{"compound": "KPdH", "space_group": "Cmcm, orthorhombic", "system": "(100) surface, 5.4 Å thick film", "method": "vdW-DF2", "calculated band gap [eV]": 0.69}